Simulation summary

Task: estimate the LAK on r2SCAN geometries result for an O atom (bonded to 2 In and 2 Ga; 2.74 Å from the defect) at an O vacancy (charge +2; the missing O was bonded to 3 In; nearest metals In at 2.4 Å, In at 2.6 Å, In at 2.8 Å, In at 2.8 Å and Ga at 2.9 Å) in In-Ga-O in the amorphous phase (In:Ga at. ratio 3:1) (remark: such values missed their lab check; a learned potential made the glass).
Answer: quadrupole coupling C_Q of ¹⁷O 4.14 MHz

Task: estimate the LAK on r2SCAN geometries result for an O atom (bonded to 2 In and 1 Ga; 3.53 Å from the defect) at an O vacancy holding one H (charge -1; as H on metal; the missing O was bonded to 3 In; nearest metals In at 1.4 Å, In at 2.2 Å, In at 2.6 Å, In at 3.6 Å and Ga at 3.8 Å) in amorphous In-Ga-Zn oxide (In:Ga:Zn = 4:1:1) (remark: such values missed their lab check; a learned potential made the glass; metals trap two of the electrons, and in HSE06 such forms are almost never as stable as charge +1; includes a lasting rearrangement of the glass).
Answer: quadrupole coupling C_Q of ¹⁷O 3.93 MHz

Q: What does r2SCAN give for an O atom (bonded to 3 Ga; 3.49 Å from the defect) at an O vacancy (charge 0; the missing O was bonded to 3 Ga; nearest metals Ga at 1.4 Å, Ga at 1.8 Å, Ga at 2.2 Å, Ga at 2.8 Å and Ga at 3.0 Å) in amorphous Ga2O3 (remark: such values missed their lab check; a learned potential made the glass)?
A: The quadrupole coupling C_Q of ¹⁷O is 5.39 MHz and the field-gradient asymmetry η is 0.47.

Q: What does r2SCAN give for an O atom (bonded to 1 In, 1 Ga and 2 Zn; 2.75 Å from the defect) at interstitial H (charge -1; as a hydroxyl; nearest metals In at 2.4 Å, In at 2.6 Å, Zn at 2.6 Å, Zn at 2.8 Å and Ga at 2.9 Å) in amorphous InGaZnO4 generated with a cooling rate of 270 K/ps (remark: such values missed their lab check; a learned potential made the glass; it may ionize in a larger cell; metals trap two of the electrons, and in HSE06 such forms are almost never as stable as charge +1; includes a lasting rearrangement of the glass)?
A: The quadrupole coupling C_Q of ¹⁷O is -2.47 MHz and the field-gradient asymmetry η is 0.57.

Q: What does LAK on r2SCAN geometries give for an O atom (bonded to 3 In and 1 Zn; 2.65 Å from the defect) at an O vacancy with one H 2.8 Å away (charge -1; as H on metal; the missing O was bonded to 2 In and 1 Zn; the metals nearest to the vacant site are In at 1.8 Å, Zn at 1.9 Å, In at 2.5 Å, Zn at 2.7 Å and In at 3.6 Å) in In-Zn-O in the amorphous phase (In:Zn at. ratio 5:1) (remark: such values missed their lab check; a learned potential made the glass; it may ionize in a larger cell; metals trap two of the electrons, and in HSE06 such forms are almost never as stable as charge +1)?
A: The quadrupole coupling C_Q of ¹⁷O is 1.33 MHz.

Task: estimate the r2SCAN with semicore states result for an O atom (bonded to 2 Ga at 1.82 to 1.83 Å) in Ga-Zn-O in the amorphous phase (Ga:Zn at. ratio 1:1) (pristine structure from quench run 8) (remark: such values missed their lab check; a learned potential made the glass; the sign means little, as η is near 1).
Answer: quadrupole coupling C_Q of ¹⁷O -4.88 MHz

Q: What does LAK on r2SCAN geometries give for an O atom (bonded to 3 In and 2 Zn; 3.95 Å from the defect) at interstitial H (charge +1; as a hydroxyl; nearest metals In at 2.6 Å, Zn at 2.6 Å, In at 2.6 Å, In at 2.7 Å and In at 3.2 Å) in In-Zn-O in the amorphous phase (In:Zn at. ratio 1:1) (remark: such values missed their lab check; a learned potential made the glass)?
A: The quadrupole coupling C_Q of ¹⁷O is 0.98 MHz.

Task: estimate the r2SCAN result for an O atom (neighbours Ga at 1.78 Å (which has 4 O), Ga at 1.84 Å (4 O), In at 2.25 Å (6 O); 3.31 Å from the defect) at an O vacancy holding one H (charge -1; as H on metal; the missing O was bonded to 3 Ga; nearest metals Ga at 2.0 Å, Ga at 2.0 Å, Ga at 2.6 Å, In at 3.2 Å and Ga at 3.3 Å) in In-Ga-O in the amorphous phase (In:Ga at. ratio 1:2) (remark: such values missed their lab check; a learned potential made the glass; metals trap two of the electrons, and in HSE06 such forms are almost never as stable as charge +1).
Answer: quadrupole coupling C_Q of ¹⁷O -4.04 MHz and field-gradient asymmetry η 0.82

Task: estimate the r2SCAN result for an O atom (bonded to 3 Ga; 3.82 Å from the defect) at interstitial H (charge +1; as a hydroxyl; nearest metals Ga at 2.5 Å, Ga at 2.5 Å, Zn at 2.9 Å, In at 3.0 Å and In at 4.0 Å) in amorphous mixed oxide of indium, gallium and zinc in the atomic proportions 1:2:1 (remark: such values missed their lab check; a learned potential made the glass; includes a lasting rearrangement of the glass).
Answer: quadrupole coupling C_Q of ¹⁷O 5.67 MHz and field-gradient asymmetry η 0.59

Q: What does HSE06 on r2SCAN geometries give for an O atom (bonded to 3 Zn; to 1 In and 3 Zn without the defect; 3.32 Å from the defect) at interstitial H (charge -1; as H on metal; nearest metals Zn at 1.6 Å, In at 1.9 Å, Zn at 2.1 Å, Zn at 2.6 Å and Zn at 3.2 Å) in In-Zn-O in the amorphous phase (In:Zn at. ratio 1:2) (remark: such values missed their lab check; a learned potential made the glass; usually not the lowest form at this charge)?
A: The quadrupole coupling C_Q of ¹⁷O is -3.36 MHz.

Q: What does HSE06 on r2SCAN geometries give for an O atom (bonded to 2 Ga and 1 Zn; 3.59 Å from the defect) at interstitial H (charge -1; as a hydroxyl; nearest metals Ga at 2.4 Å, Ga at 2.7 Å, Ga at 2.7 Å, In at 2.7 Å and In at 2.8 Å) in amorphous In-Ga-Zn oxide (In:Ga:Zn = 1:3:2) (remark: such values missed their lab check; a learned potential made the glass; metals trap two of the electrons, and in HSE06 such forms are almost never as stable as charge +1)?
A: The quadrupole coupling C_Q of ¹⁷O is 5.43 MHz.

Q: What does r2SCAN give for an O atom (bonded to 1 In and 2 Ga; 2.53 Å from the defect) at an O vacancy holding two H (charge 0; as two H on metals; the missing O was bonded to 1 In, 1 Ga and 2 Zn; nearest metals Zn at 1.9 Å, Zn at 2.0 Å, In at 2.2 Å, Ga at 2.3 Å and Ga at 3.6 Å) in amorphous In-Ga-Zn oxide (In:Ga:Zn = 1:4:1) (remark: such values missed their lab check; a learned potential made the glass; includes a lasting rearrangement of the glass)?
A: The quadrupole coupling C_Q of ¹⁷O is 4.81 MHz and the field-gradient asymmetry η is 0.19.

Task: estimate the r2SCAN with semicore states result for an O atom (bonded to 2 In and 1 Ga at 1.86 to 2.13 Å) in In-Ga-O in the amorphous phase (In:Ga at. ratio 1:5) (pristine structure from quench run 8) (remark: such values missed their lab check; a learned potential made the glass).
Answer: quadrupole coupling C_Q of ¹⁷O 5.23 MHz

Q: What does r2SCAN give for an O atom (bonded to 2 Ga and 1 Zn; to 1 In, 2 Ga and 1 Zn without the defect; 3.30 Å from the defect) at interstitial H (charge -1; as a hydroxyl; nearest metals Zn at 2.3 Å, Zn at 2.4 Å, In at 2.4 Å, Zn at 2.5 Å and Ga at 3.3 Å) in amorphous mixed oxide of indium, gallium and zinc in the atomic proportions 2:1:2 (remark: such values missed their lab check; a learned potential made the glass; it may ionize in a larger cell; metals trap two of the electrons, and in HSE06 such forms are almost never as stable as charge +1)?
A: The quadrupole coupling C_Q of ¹⁷O is 5.11 MHz and the field-gradient asymmetry η is 0.23.

Task: estimate the r2SCAN result for an O atom (bonded to 4 Zn; 2.65 Å from the defect) at interstitial H (charge -1; as H on metal; nearest metals Zn at 1.9 Å, In at 1.9 Å, Zn at 2.2 Å, Zn at 2.5 Å and Zn at 3.2 Å) in amorphous In-Ga-Zn oxide (In:Ga:Zn = 1:1:4) (remark: such values missed their lab check; a learned potential made the glass; usually not the lowest form at this charge; includes a lasting rearrangement of the glass).
Answer: quadrupole coupling C_Q of ¹⁷O 1.54 MHz and field-gradient asymmetry η 0.45

Q: What does HSE06 on r2SCAN geometries give for an O atom (neighbours Zn at 1.85 Å (which has 3 O), Ga at 1.96 Å (5 O), Zn at 1.98 Å (4 O), Zn at 2.10 Å (4 O); 3.27 Å from the defect) at an O vacancy (charge 0; the missing O was bonded to 4 Zn; nearest metals Zn at 1.6 Å, Zn at 1.8 Å, Zn at 1.9 Å, Zn at 2.6 Å and Ga at 3.5 Å) in amorphous mixed oxide of indium, gallium and zinc in the atomic proportions 1:3:6 (remark: such values missed their lab check; a learned potential made the glass; the sign means little, as η is near 1)?
A: The quadrupole coupling C_Q of ¹⁷O is 1.54 MHz and the field-gradient asymmetry η is 0.71.

Q: What does r2SCAN give for an O atom (bonded to 3 In and 1 Zn; 2.63 Å from the defect) at an O vacancy holding two H (charge 0; as two H on metals; the missing O was bonded to 3 In and 1 Zn; nearest metals In at 2.1 Å, In at 2.1 Å, Zn at 2.3 Å, In at 2.5 Å and Zn at 2.9 Å) in amorphous mixed oxide of indium, gallium and zinc in the atomic proportions 3:1:1 (remark: such values missed their lab check; a learned potential made the glass)?
A: The quadrupole coupling C_Q of ¹⁷O is 1.31 MHz and the field-gradient asymmetry η is 0.80.

Task: estimate the HSE06 on r2SCAN geometries result for an O atom (bonded to 4 In; 3.59 Å from the defect) at interstitial H (charge -1; as a hydroxyl; nearest metals In at 2.8 Å, In at 2.8 Å, In at 3.0 Å, In at 3.0 Å and In at 3.2 Å) in In-Ga-O in the amorphous phase (In:Ga at. ratio 2:1) (remark: such values missed their lab check; a learned potential made the glass; metals trap two of the electrons, and in HSE06 such forms are almost never as stable as charge +1; includes a lasting rearrangement of the glass).
Answer: quadrupole coupling C_Q of ¹⁷O 2.74 MHz

Q: What does LAK on r2SCAN geometries give for an O atom (bonded to 1 Ga and 3 Zn; 2.93 Å from the defect) at an O vacancy holding two H (charge +2; as one H on metal and a hydroxyl; the missing O was bonded to 4 Zn; nearest metals Zn at 1.9 Å, Zn at 1.9 Å, Zn at 2.3 Å, Zn at 2.9 Å and Zn at 3.1 Å) in amorphous Ga-Zn oxide (Ga:Zn = 1:5) (remark: such values missed their lab check; a learned potential made the glass)?
A: The quadrupole coupling C_Q of ¹⁷O is 2.54 MHz.

Q: What does r2SCAN give for an O atom (bonded to 1 In and 2 Ga; 2.73 Å from the defect) at interstitial H (charge -1; as a hydroxyl; nearest metals In at 2.4 Å, Ga at 2.4 Å, Ga at 2.5 Å, Ga at 2.8 Å and Ga at 3.1 Å) in In-Ga-O in the amorphous phase (In:Ga at. ratio 1:1) (remark: such values missed their lab check; a learned potential made the glass; it may ionize in a larger cell; metals trap two of the electrons, and in HSE06 such forms are almost never as stable as charge +1)?
A: The quadrupole coupling C_Q of ¹⁷O is 3.77 MHz and the field-gradient asymmetry η is 0.65.

Task: estimate the HSE06 on r2SCAN geometries result for an O atom (bonded to 2 Ga and 1 Zn; 2.86 Å from the defect) at interstitial H (charge -1; as H on metal; nearest metals Zn at 1.7 Å, In at 1.8 Å, In at 2.6 Å, In at 3.3 Å and Ga at 3.7 Å) in amorphous mixed oxide of indium, gallium and zinc in the atomic proportions 3:2:1 (remark: such values missed their lab check; a learned potential made the glass; usually not the lowest form at this charge).
Answer: quadrupole coupling C_Q of ¹⁷O 5.16 MHz

Q: What does HSE06 on r2SCAN geometries give for an O atom (bonded to 1 In, 1 Ga and 2 Zn; 2.82 Å from the defect) at an O vacancy holding one H (charge +1; as H on metal; the missing O was bonded to 2 In and 2 Zn; nearest metals Zn at 1.7 Å, In at 2.2 Å, In at 2.5 Å, Zn at 2.7 Å and Ga at 3.2 Å) in amorphous mixed oxide of indium, gallium and zinc in the atomic proportions 1:1:2 (remark: such values missed their lab check; a learned potential made the glass)?
A: The quadrupole coupling C_Q of ¹⁷O is -1.91 MHz.

Q: What does r2SCAN give for an O atom (bonded to 2 Ga and 1 Zn; 3.98 Å from the defect) at interstitial H (charge +1; as a hydroxyl; nearest metals Ga at 2.3 Å, Zn at 2.3 Å, Ga at 2.7 Å, Ga at 3.0 Å and Ga at 3.6 Å) in Ga-Zn-O in the amorphous phase (Ga:Zn at. ratio 5:1) (remark: such values missed their lab check; a learned potential made the glass)?
A: The quadrupole coupling C_Q of ¹⁷O is 5.65 MHz and the field-gradient asymmetry η is 0.25.

Q: What does r2SCAN give for an O atom (bonded to 1 Ga and 3 Zn; 3.56 Å from the defect) at an O vacancy with one H 4.0 Å away (charge -1; as H on metal; the missing O was bonded to 1 Ga and 2 Zn; the metals nearest to the vacant site are Zn at 1.4 Å, Zn at 1.7 Å, Ga at 2.1 Å, Ga at 3.1 Å and Zn at 3.2 Å) in Ga-Zn-O in the amorphous phase (Ga:Zn at. ratio 1:2) (remark: such values missed their lab check; a learned potential made the glass; metals trap two of the electrons, and in HSE06 such forms are almost never as stable as charge +1)?
A: The quadrupole coupling C_Q of ¹⁷O is 2.84 MHz and the field-gradient asymmetry η is 0.84.

Task: estimate the LAK on r2SCAN geometries result for an O atom (bonded to 3 In; 3.61 Å from the defect) at interstitial H (charge -1; as H on metal; nearest metals In at 1.7 Å, In at 3.1 Å, In at 3.1 Å, In at 3.2 Å and In at 3.5 Å) in amorphous In2O3 (remark: such values missed their lab check; a learned potential made the glass; usually not the lowest form at this charge; includes a lasting rearrangement of the glass).
Answer: quadrupole coupling C_Q of ¹⁷O 4.93 MHz

Q: What does LAK on r2SCAN geometries give for an O atom (bonded to 3 In; 2.41 Å from the defect) at interstitial H (charge +1; as a hydroxyl; nearest metals In at 2.6 Å, In at 2.6 Å, In at 2.9 Å, In at 3.4 Å and In at 3.5 Å) in In-Zn-O in the amorphous phase (In:Zn at. ratio 2:1) (remark: such values missed their lab check; a learned potential made the glass; the sign means little, as η is near 1)?
A: The quadrupole coupling C_Q of ¹⁷O is 4.12 MHz.

Q: What does HSE06 on r2SCAN geometries give for an O atom (bonded to 2 In and 2 Zn; 3.59 Å from the defect) at an O vacancy with one H 2.2 Å away (charge -1; as H on metal; the missing O was bonded to 2 In and 2 Ga; the metals nearest to the vacant site are In at 1.5 Å, Zn at 1.7 Å, In at 2.3 Å, Ga at 2.8 Å and Ga at 3.7 Å) in amorphous In-Ga-Zn oxide (In:Ga:Zn = 4:2:3) (remark: such values missed their lab check; a learned potential made the glass; metals trap two of the electrons, and in HSE06 such forms are almost never as stable as charge +1)?
A: The quadrupole coupling C_Q of ¹⁷O is -2.27 MHz.

Q: What does LAK on r2SCAN geometries give for an O atom (bonded to 3 In and 1 Zn at 2.02 to 2.18 Å) in amorphous In-Ga-Zn oxide (In:Ga:Zn = 5:1:6) (defect-free, quenched sample 6) (remark: such values missed their lab check; a learned potential made the glass)?
A: The quadrupole coupling C_Q of ¹⁷O is 1.90 MHz.

Q: What does HSE06 on r2SCAN geometries give for an O atom (bonded to 2 In and 1 Zn; 2.88 Å from the defect) at an O vacancy (charge +2; the missing O was bonded to 2 Ga and 1 Zn; nearest metals Ga at 2.0 Å, Zn at 2.1 Å, Zn at 2.7 Å, Ga at 3.2 Å and Ga at 3.2 Å) in amorphous mixed oxide of indium, gallium and zinc in the atomic proportions 2:3:1 (remark: such values missed their lab check; a learned potential made the glass; includes a lasting rearrangement of the glass)?
A: The quadrupole coupling C_Q of ¹⁷O is 6.72 MHz.

Task: estimate the r2SCAN result for an O atom (bonded to 2 Ga and 1 Zn; 3.72 Å from the defect) at interstitial H (charge +1; as a hydroxyl; nearest metals Ga at 2.4 Å, Ga at 2.5 Å, Zn at 2.5 Å, Ga at 2.6 Å and Ga at 3.4 Å) in amorphous Ga-Zn oxide (Ga:Zn = 2:1) (remark: such values missed their lab check; a learned potential made the glass; includes a lasting rearrangement of the glass).
Answer: quadrupole coupling C_Q of ¹⁷O -5.21 MHz and field-gradient asymmetry η 0.87